First-principles data

## anatase TiO2, oxygen–titanium divacancy (v_O–v_Ti), charge state -2
r2SCAN meta-GGA results
remark: such values missed their lab check, which had only other elements; HSE06 may give another structure
initial-state Ti 2p binding-energy shift from the perfect crystal (one atom 2.6 Å from the defect's centre): -0.73 eV
initial-state Ti 2p binding-energy shift from the perfect crystal (one atom 3.1 Å from the defect's centre): -0.51 eV
initial-state Ti 2p binding-energy shift from the perfect crystal (mean over 2 atoms 3.2 Å from the defect's centre): -0.81 eV
initial-state Ti 2p binding-energy shift from the perfect crystal (one atom 3.3 Å from the defect's centre): -0.52 eV
initial-state Ti 2p binding-energy shift from the perfect crystal (mean over 2 atoms 3.8 Å from the defect's centre): -0.55 eV
initial-state Ti 2p binding-energy shift from the perfect crystal (one atom 4.7 Å from the defect's centre): -0.52 eV